Na2MgSnTe4 in C2 by r²SCAN+rVV10 with independent particles and G0W0's gap => spread in the absorption edge across light polarizations 0.18 eV, electronic contribution to the relative permittivity at the independent-particle level 6.38, theoretical maximum solar cell efficiency for a film 30 nm thick 6.3 %, abs. coeff. (589 nm) 0.00 per μm
Bi2TeSe2 in Pnma, gap: HSE06, wavelength: 589, thickness: 500 by r²SCAN with independent particles and HSE06's gap => spread in the absorption edge across light polarizations 0.19 eV, abs. coeff. (589 nm) 32.96 per μm, theoretical maximum solar cell efficiency for a film 500 nm thick 27.8 %, electronic contribution to the relative permittivity at the independent-particle level 16.24